Calculated properties

| Compound | Space group | Method | Result |
|---|---|---|---|
| Cs2Pb2Te2Se | C2/m | r²SCAN+rVV10 | Pb–Se nearest-neighbor distance 2.78 Å; Pb–Te nearest-neighbor distance 3.06 Å; Cs–Se nearest-neighbor distance 3.63 Å |
| CsKMg₂P₂ | #99 | r²SCAN+rVV10 | Mg–P nearest-neighbor distance 2.62 Å; K–P nearest-neighbor distance 3.41 Å; Cs–P nearest-neighbor distance 3.57 Å |
| FrSrAsO₄ | #11 | r2SCAN meta-GGA | As–O nearest-neighbor distance 1.69 Å; Sr–O nearest-neighbor distance 2.51 Å; Fr–O nearest-neighbor distance 3.12 Å |
| FrAgCu2Se2 | C2/m | r²SCAN+rVV10 | Cu–Se nearest-neighbor distance 2.27 Å; Ag–Se nearest-neighbor distance 2.53 Å; Fr–Se nearest-neighbor distance 3.65 Å |
| ScW₂ | #194 | r2SCAN meta-GGA | nearest-neighbour W–W distance 2.65 Å; Sc–W nearest-neighbor distance 3.10 Å |
| CsBiCuF₆ | #1 | r2SCAN meta-GGA | Cu–F nearest-neighbor distance 1.88 Å; Bi–F nearest-neighbor distance 2.11 Å; Cs–F nearest-neighbor distance 2.92 Å |
| Tl3PbIn3Br8 | R-3m | r²SCAN+rVV10 | Pb–Br nearest-neighbor distance 3.05 Å; In–Br nearest-neighbor distance 3.27 Å; Tl–Br nearest-neighbor distance 3.29 Å |
| Na₂BiAuCl₆ | #1 | r²SCAN+rVV10 | Au–Cl nearest-neighbor distance 2.29 Å; Bi–Cl nearest-neighbor distance 2.60 Å; Na–Cl nearest-neighbor distance 2.70 Å |